Calculated properties

Within PBEsol ΔSCF on HSE06 geometries, an In atom (bonded to 4 O at 1.98 to 2.20 Å; 3.3 Å from the defect's centre; 6.7 Å into the amorphous In3GaZn2O8 from the other interface) at an O vacancy (charge 0; 6.8 Å into the amorphous In3GaZn2O8 from the interface) in a stack of amorphous Al2O3 on an amorphous In3GaZn2O8 substrate (remark: atoms' shifts narrowly missed their lab check; one small model of the interface; includes a wider rearrangement of the stack; atoms move off their sites) is found to have a defect-induced shift in the In 3d binding energy of the same atom of 0.00 eV, an In 3d core-level shift in the initial-state approximation, with respect to the same atom in the absence of the defect of 0.03 eV and an In 3d chemical shift due to final-state effects, relative to the same atom in the defect-free system of -0.03 eV.

A Ga atom (bonded to 5 O; 2.32 Å from the defect) at an O vacancy holding one H (charge +1; as H on metal; the missing O was bonded to 4 Ga; nearest metals Ga at 1.9 Å, Ga at 2.2 Å, Ga at 2.3 Å, Ga at 2.5 Å and Ga at 3.3 Å) in amorphous In-Ga-O with In:Ga = 1:5 was studied in r²SCAN (remark: not checked against measurements; a learned potential made the glass; without the cell's charged background, about 0.2 eV higher per unit of positive charge; with the core hole its sign may differ), where its initial-state ΔBE(Ga 1s) vs. the Ga mean in the defect-free film equals 0.14 eV and its initial-state Ga 1s core-level binding energy shift relative to the same atom in the defect-free structure equals 0.19 eV.

gaseous Cr(CO)4(CNMe) (name: tetracarbonyl(methyl isocyanide)chromium) was studied in binary-encounter-Bethe (BEB) theory on G0W0 levels//ωB97X-D3(BJ) (remark: not checked against measurements), where its electron-impact ionisation rate coefficient for Maxwellian electrons at kT = 2 eV equals 1.1e-15 m³/s, its electron-impact ionisation rate coefficient for Maxwellian electrons at kT = 3 eV equals 6.1e-15 m³/s, its electron-impact ionisation rate coefficient for Maxwellian electrons at kT = 5 eV equals 3.2e-14 m³/s and its electron-impact ionisation rate coefficient for Maxwellian electrons at kT = 10 eV equals 1.5e-13 m³/s.

A C atom (in C6H18N3Ti; bonded to 3 H and N; one of 6 alike) of the adsorbed product of the step Ti(NMe2)4 → Ti(NMe2)3* + NMe2* on bare (111)-oriented nickel surface (coverage 1.20 × 10¹⁴ cm⁻²) was studied in PBEsol ΔSCF on r²SCAN+rVV10 geometries (remark: not checked against measurements; the product may have lower forms; the hole is probably overscreened in this small cell; a charge-transfer final state, so the main line may lie higher), where its core-level C 1s binding-energy shift (relative to C bonded to 3 H and N in gaseous Ti(NMe2)4, a mean over 8 such atoms, after adding the adsorbate-free surface's work function) equals 0.46 eV.

The point defect Ni_Al in α-alumina [R-3c] (charge -2, spin 1/2, about C1 symmetry, nucleus: Ni with 4 O at 1.97 to 2.24 Å, part of the defect and with the most spin) was studied in HSE06 (remark: transition-metal guests' couplings missed their lab check; much of the isotropic part may be the PAW potential's error; the orbital term is left out, and may be large), where its isotropic ⁶¹Ni hyperfine interaction equals 73.9 MHz.

The reaction NH3(g) → NH2* + H* (dissociative adsorption; NH2 goes to the Ge adatom and H to the Ge rest atom) at an adatom and the nearest rest atom (bare Ge and bare Ge) on clean Ge(111)-(2×2) with adatoms (1.66 nm² surface cell) was studied in transition-state theory on r²SCAN+rVV10 (remark: this method missed its lab check on barriers), where its lg(r/s⁻¹) per free surface site, gas → TS, 1 Torr, 300 °C equals -0.4, its lg(r/s⁻¹) per free surface site, gas → TS, 1 Torr, 400 °C equals 0.0, its lg(r/s⁻¹) per free surface site, gas → TS, 1 Torr, 500 °C equals 0.3, its log k (base 10, s⁻¹) referenced to the adsorbed state, T = 300 °C equals 5.9, its log k (base 10, s⁻¹) referenced to the adsorbed state, T = 400 °C equals 6.8 and its log k (base 10, s⁻¹) referenced to the adsorbed state, T = 500 °C equals 7.4.

Within HSE06 on r²SCAN geometries, an In atom (bonded to 6 O; 2.25 Å from the defect) at an O vacancy with two H 4.1 and 4.2 Å away (charge 0; as two H on metals; the missing O was bonded to 4 In; the metals nearest to the vacant site are In at 2.3 Å, In at 2.6 Å, In at 2.6 Å, In at 2.8 Å and Zn at 3.0 Å) in amorphous In-Zn oxide (In:Zn = 1:2) (remark: such values missed their lab check, which had only other elements; a learned potential made the glass) is found to have a C_Q(¹¹⁵In) of -140 MHz.

Within PBEsol on rescaled r²SCAN geometries, the O_i–S_Ru defect pair in ruthenium [P6_3/mmc] (supercell size: 96 sites) (remark: not checked against measurements; the interaction reaches far, so further shells and periodic images may matter; only an order of magnitude, with no vibrational entropy) is found to have an equilibrium log₁₀[c_pair/(c_1 c_2)] in dilute solution at 100 °C (c_1 and c_2 for unpaired atoms, all concentrations per host atom) of 18.3 and an equilibrium log₁₀[c_pair/(c_1 c_2)] in dilute solution at 400 °C (c_1 and c_2 for unpaired atoms, all concentrations per host atom) of 10.3.

Pt on Ga's site in Ga7AlAs8 [F-43m] (an ordered alloy, on the 4a site with 4 As neighbours at a mean 2.46 Å) was studied in DD-RSH-CAM, where its highest stable defect charge state equals 1 e and its lowest thermodynamically stable charge state equals -2 e.

The Si_Hf–Ti_Hf pair in zircon-type hafnium silicate (charge +1, spin 1/2, about C1 symmetry, nucleus: O with 2 Si at 1.65 to 1.72 Å, 2.68 Å from the atom with the most spin) was studied in HSE06, where its isotropic ¹⁷O hyperfine constant A_iso equals -6.26 MHz, its uniaxial hyperfine constant b of the oxygen-17 nucleus (A∥ = a + 2b) equals -7.52 MHz, its ¹⁷O quadrupolar coupling constant C_Q equals -7.06 MHz, its η_Q equals 0.42, its Voronoi spin population of the atom equals 0.040 electrons and its spin-up minus spin-down s occupation in the atom's PAW sphere equals 0.001 electrons.

A Si atom (bonded to 3 Cl and Si, and to O of the surface) of intact adsorbed Si2Cl6 on pristine monoclinic HfO2(-111) (coverage 0.76 × 10¹⁴ cm⁻²) was studied in r²SCAN on r²SCAN+rVV10 geometries (remark: at best metastable, as a reacted form is lower), where its ground-state partial charge on Si from Bader analysis equals 2.42 e, its QTAIM charge of Si in the presence of the core hole, including the hole's charge equals 1.61 e and its number of electrons gained by the adsorbate on core-hole formation from Bader analysis, which overestimates the charge transfer equals 0.31.

An O atom (bonded to 1 In, 1 Ga and 2 Zn at 1.84 to 2.33 Å) in amorphous In-Ga-Zn-O (In:Ga:Zn = 1:1:2) (pristine, quenched model 8) was studied in LAK on r²SCAN geometries (remark: such values missed their lab check; a learned potential made the glass; the sign means little, as η is near 1), where its ¹⁷O QCC (C_Q) equals -3.20 MHz.

Within HSE06, S on O's site next to a vacancy of Zn in wurtzite ZnO [P63mc] (charge -1, spin 1/2, about Cs symmetry, nucleus: Zn with 3 O at 1.94 to 1.96 Å and 1 S at 2.31 Å, 2.31 Å from the atom with the most spin) (remark: this charge is never the stable one; the isotropic part lacks core polarization) is found to have a ⁶⁷Zn A-tensor principal value closest to zero of -1.79 MHz, a principal component of A(⁶⁷Zn) with the second-largest absolute value of -8.70 MHz and a ⁶⁷Zn principal hyperfine coupling constant (largest in magnitude) of -8.82 MHz.

The band of the C-C stretch of CH bonded to two C and Ir (mixed with the bend of CH bonded to two C and Ir; skeletal bend at Ir bonded to two C and 9 Ir; the lower in wavenumber of 2 such; one mode per cell) at the reacting site before the step C5H5* + H* → CpH (earlier: CpH dissociates at a bond to H) on Ir(111) with no preadsorbed species (cell area 1.0 nm²) was studied in r²SCAN+rVV10 (remark: not checked against measurements), where its infrared intensity I_⊥ (per cell, field perpendicular to the surface plane) equals 0.5 km/mol.

2H-MoTe2 (P63/mmc) with Nb on 4.17% of the Mo sites (5.4×10²⁰ cm⁻³) (bulk layered crystal, periodic array of neutral dopants, at the undoped r2SCAN+rVV10 lattice, no spin-orbit coupling) was studied in HSE06 on r²SCAN+rVV10 geometries (remark: not checked against measurements), where its VBM shift upon doping, with host-core alignment equals 0.071 eV, its unfolded spectral weight of the valence band maximum equals 97 %, its Nb share of the VB edge equals 3.0 %, its CBM shift upon doping, with host-core alignment equals 0.025 eV, its spectral weight retained by the conduction band edge equals 98 % and its niobium character of the conduction band edge equals 1.0 %.

Within HSE06, the point defect Re_Ga in Al7GaN8 [Cm] (ordered phase of the alloy) is found to have a ZPL of the conduction-band-to-defect transition (initial charge state +2) of 2.97 eV, a reorganisation energy λ for electron capture by a centre of charge +2 of 0.74 eV, an average phonon energy ⟨ħω⟩ for electron trapping at a defect of charge +2 of 86 meV, a lower bound on the Huang–Rhys factor S for electron capture in charge state +2 of 8.6, a classical energy barrier to non-radiative electron capture by the defect in charge state +2 of 1.67 eV and a PL peak position for radiative electron capture by the +2 charge state of 2.23 eV.

Within r²SCAN on HSE06 geometries, the C_Si–Li_i pair in alpha-quartz silica (charge 0, spin 1/2, about C1 symmetry, nucleus: Li with 4 O at 1.70 to 2.26 Å, part of the defect, 2.87 Å from the atom with the most spin) is found to have an isotropic HFCC of ⁷Li of 8.48 MHz, a dipolar HFCC A_dip of ⁷Li (A∥ = A_iso + 2A_dip) of 1.12 MHz, a C_Q(⁷Li) of 0.27 MHz and a Voronoi spin population of the atom of 0.010 electrons.

Within r²SCAN, the B_C–S_C pair in 4H-silicon carbide (4H stacking, defect charge -1, C site with 4×Si at 1.88 to 1.90 Å plus C site with 4×Si at 1.89 Å) (remark: such values missed their lab check) is found to have an initial-state C 1s core-level shift ΔE_B with respect to the perfect crystal for the atom at 6.2 Å from the defect centre of -0.42 eV and an initial-state C 1s core-level shift ΔE_B with respect to the perfect crystal for the atom at 6.6 Å from the defect centre of -0.43 eV.

The reaction Hf(Me2amd)* + F* + H(Me2amd)(g) → Hf(Me2amd)2* + HF(g) (Me2amd = N,N'-dimethylacetamidinate) at a top Hf atom (originally bonded to 6 F; already out on the surface, 6.3 Å from its lattice site) on F-terminated m-HfO2(-111) (18.3 F nm⁻²) (with surface reconstruction, 1.31 nm² surface cell) was studied in HSE06-D3(BJ)//r²SCAN+rVV10 (remark: not checked against measurements; includes a rearrangement of the surface; the surface has many rebuilt forms, and lower ones may exist; the surface is metastable, as it has a lower form), where its energy change on ligand uptake equals -0.84 eV.

Within PBEsol + Landauer transport, a symmetric Σ5 [001] tilt grain boundary on the (210) plane of CsCl-type NiAl containing Ru in place of Al (5.45 solute atoms/nm²) (remark: the same calculation in r2SCAN missed its lab check on pure metals' clean boundaries; may not be converged) is found to have an increase in resistance-area product over the clean boundary of 0.505 fΩ m², a Sharvin-corrected specific resistance of 1.29 fΩ m², a mean electron reflectance of 56.8 % and a Landauer conductance per unit cross-sectional area of 0.4411 ×10¹⁵ S/m².

Within harmonic transition-state theory on RPBE//rev-vdW-DF2, the reaction Al(N(CH3)2)2(hfac)* → Al(N(CH3)2)(hfac)* + N(CH3)2* on Al/Cu-terminated η2-CuAl(001) (axes b < c < a) (hfac: hexafluoroacetylacetonate) is found to have a log10 k_f(200 °C) in s⁻¹ of 7.1, a log10 k_f(300 °C) in s⁻¹ of 8.0, a log10 k_f(400 °C) in s⁻¹ of 8.7, a log10 of the site-normalized backward rate constant in s⁻¹ at unit coverages, 300 °C of 6.0 and a log₁₀ of the surface reaction probability per collision from the gas phase at 300 °C of -3.7.

The Ca_Y–N_O pair in cubic yttrium oxide [Ia-3] (charge +1, spin 1/2, on the Y site with 6 O at a mean 2.28 Å, about C1 symmetry, nucleus: Y with 6 O at 2.18 to 2.52 Å, 3.36 Å from the atom with the most spin) was studied in r²SCAN on HSE06 geometries, where its Voronoi spin population of the atom equals 0.005 electrons.

Within r²SCAN+rVV10, one Ar atom in silicon-rich hydrogenated amorphous silicon nitride (SiN:H) with 13% H (modelled as Si52N56H16) (at one cell's bottleneck, in a ring of 6 Si and 4 N atoms, centred 1.04 Å from the nearest atom of the undisturbed glass, closest contact Ar to Si 2.35 Å) (remark: the glass is a bond-switching model; bonds of the glass change) is found to have a diffusion jump length λ of 4.5 Å, a largest net atomic displacement in the glass network on barrier crossing of 1.1 Å, an energy barrier for that single jump from its higher-energy side at coarser settings of 1.21 eV and an E_m of that single hop from its lower-energy site (coarser settings) of 4.77 eV.

the reaction MoH2Cp2* → MoH2(cyclo[CCHCHCHCH])(Cp)* + H* on Si-terminated tetragonal MoSi2(112) precovered with 19.4 Mo per nm² (surface cell area 1.65 nm²) was studied in harmonic transition-state theory on rev-vdW-DF2 (remark: this method missed its lab check on clean surfaces' barriers; an adsorbate's ring lies on the surface, and has nearly left its metal; an adsorbed state may be short-lived; may be too fast, as any rise to the separated fragments isn't counted), where its log10 k_f(200 °C) in s⁻¹ equals 10.0, its log10 k_f(300 °C) in s⁻¹ equals 10.4 and its log10 k_f(400 °C) in s⁻¹ equals 10.8.